With HSE06 on r²SCAN geometries, we obtain for an O atom (bonded to 2 In and 2 Zn; 2.98 Å from the defect) at interstitial H (charge +1; as a hydroxyl; nearest metals In at 2.6 Å, In at 2.6 Å, Zn at 2.8 Å, In at 2.8 Å and Zn at 3.0 Å) in low-density a-InGaZnO₄ (ρ = 4.75 g/cm³) (remark: such values missed their lab check; a learned potential made the glass) a quadrupole coupling C_Q of ¹⁷O of -1.83 MHz.